| compound | space group | system | theory | γ_surf [J m-2] |
|---|---|---|---|---|
| CuPt₆Ge | #225 | (111)-oriented surface | r²SCAN | 1.52 |